SiO2 on Si(110), Si atom (bonded to 4 Si at 2.34 to 2.39 Å; 0.9 Å into the Si from the interface) in a stack / r2SCAN ΔSCF on HSE06 geometries (remark: atoms' shifts narrowly missed their lab check; one small model of the interface; the frozen core made Si's shifts 12% too large in test molecules) / ΔBE(Si 2p) vs. the mean in the Si interior -0.20 eV